First-principles data

Q: What does HSE06 give for NaLaHf2O6 in Imm2?
A: The calculated widest gap near the Fermi level is 5.746 eV and the calculated gap between filled and empty levels is 5.746 eV.

Task: estimate the HSE06 result for monoclinic IrV$_{9}$ in C2/m, No. 12.
Answer: density of states within about 0.2 eV of the Fermi level 0.860 states/eV per atom

Q: What does r2SCAN give for the (11-20) surface of TiNbMo4Ru2 in R-3m (6.6 Å film)?
A: The mean distance to the nearest neighbour is 2.622 Å, the distance between the film's outermost nuclei is 4.635 Å and the shortest distance between two atoms is 2.532 Å.

Q: What does PBEsol give for a neutral Th vacancy in AlB2-type ThSi$_{2}$ (Si-rich limit, 24-atom supercell)?
A: The formation energy is 2.25 eV.

Q: What does HSE06 give for the (10$\bar{1}$1) surface of rhombohedral Zn$_{2}$Au$_{2}$Pd in R$\bar{3}$m, No. 166 (d$_{slab}$ = 10.8 Å) (remark: doubtful: it includes the strain energy of another functional's geometry)?
A: The surface energy is 1.18 J/m2.

Task: estimate the HSE06 result for the (11$\bar{2}$0) surface of rhombohedral Sn$_{2}$Pd$_{3}$Sc$_{2}$ in R3m, No. 160 (d$_{slab}$ = 4.5 Å) (remark: doubtful: it includes the strain energy of another functional's geometry).
Answer: surface energy 1.21 J/m2

Task: estimate the AM05 result for the (010) surface of monoclinic Zn$_{2}$SiF$_{8}$ in C2/m, No. 12 (d$_{slab}$ = 9.7 Å) (remark: doubtful: it includes the strain energy of another functional's geometry).
Answer: surface energy 0.52 J/m2

Task: estimate the HSE06 result for the (110) surface of tetragonal Au$_{4}$YLa in P4/mmm, No. 123 (d$_{slab}$ = 10.6 Å) (remark: doubtful: it includes the strain energy of another functional's geometry).
Answer: surface energy 0.77 J/m2